At the rVV10 level, PtTi2S4Se2 (space group P3m1, #156) shows a lowest optical phonon frequency at Γ (imaginary shown as negative) of 25.10 1/cm.
According to DFT-PBEsol, Mg2CdO3 (space group P-3m1) has a lowest optical phonon frequency at Γ (imaginary shown as negative) of 125.6 1/cm, an average κ_L at 300 K of 9.111 W/m-K, a phonon thermal conductivity κ_ph in the plane normal to c at 300 K of 10.16 W/m-K and an isotopically pure lattice thermal conductivity κ_pure at 300 K, averaged over x, y and z of 9.370 W/m-K.
According to DFT-PBEsol, Zr3CoZn2 (space group P4/mmm) (remark: not the ground state; doubtful) has a lowest optical phonon frequency at Γ (imaginary shown as negative) of 69.24 1/cm.
At the SevenNet-0 (machine-learned potential) level, Zn3Zr2Ge (space group Pmm2, #25) shows a lowest optical phonon frequency at Γ (imaginary shown as negative) of 62.58 1/cm.
According to DFT-PBEsol, BiPbCu (space group F-43m, #216) (at 3 GPa) has a lowest optical phonon frequency at Γ (imaginary shown as negative) of 81.21 1/cm.
According to DFT-HSE06, Ta2Pd (space group I4/mmm) has a lowest optical phonon frequency at Γ (imaginary shown as negative) of 92.12 1/cm.
At the DFT-PBEsol level, α-plumbic oxide shows a lowest optical phonon frequency at Γ (imaginary shown as negative) of 77.73 1/cm.
According to DFT-r2SCAN, Sc3YO8 (space group Cm, #8) has a lowest optical phonon frequency at Γ (imaginary shown as negative) of 151.8 1/cm.
According to SevenNet-l3i5 (machine-learned potential), GaY (space group Cmcm, #63) has a lowest optical phonon frequency at Γ (imaginary shown as negative) of 82.81 1/cm.
At the HISS level, CuNi4Sc (space group F-43m, #216) shows a lowest optical phonon frequency at Γ (imaginary shown as negative) of 123.3 1/cm.
According to DFT-PBEsol, HgK2SiSe4 (space group I-42m, #121) (-2.4% uniaxial strain along [001]) has a lowest optical phonon frequency at Γ (imaginary shown as negative) of 34.66 1/cm, a mean clamped-ion dielectric constant of 6.040, a direction-averaged n(0) of 2.458 and a n_e − n_o of 0.463.
According to DFT-PBEsol, ordered Mg0.5Zn0.5S0.25Se0.75 (space group R3m, #160) has a lowest optical phonon frequency at Γ (imaginary shown as negative) of 38.28 1/cm.